Computed values

| Formula | Case | Theory | Remark | Adsorption energy of the reactant before it reacts (negative values mean binding) [eV] | Reaction energy ΔE, separated reactants → separated products [eV] | Reaction energy from separated reactants to adsorbed products, before desorption [eV] | ΔE_des of the gaseous product [eV] |
|---|---|---|---|---|---|---|---|
| H-covered Si(111) | reaction SiH4(g) + H* → SiH3* + H2(g) (exchange with a surface group; the molecule's Si atom gives one of its own H atoms to the leaving group, and takes the surface's) at a surface Si atom, 1.15 nm² cell | HSE06-D3(BJ)//r2SCAN+rVV10 | not checked against measurements | -0.21 | -0.30 | -0.35 | 0.05 |